DFT results

With BEEF-vdW, on RPBE's structures, we obtain for the (0001) face of Nb₄Cu₃ [#191] a BEEF-vdW adsorption energy of OH of -1.85 eV, a ΔE_ads of Cl* (DFT, BEEF-vdW) of -2.58 eV and a BEEF-vdW adsorption energy difference E_ads(Cl) − E_ads(OH) of -0.72 eV.

Calculations on the (110) face of LiHf₂Re [#225] (slab: large) with BEEF-vdW, on RPBE's structures yield a BEEF-vdW adsorption energy of OH of -2.91 eV.